Hg2MgZn5S4Te4 (space group P1) by DFT-PBEsol -> ΔE_mix vs. Cm HgZn3S2Te2 and Cm HgMg3S2Te2 -13.31 meV atom⁻¹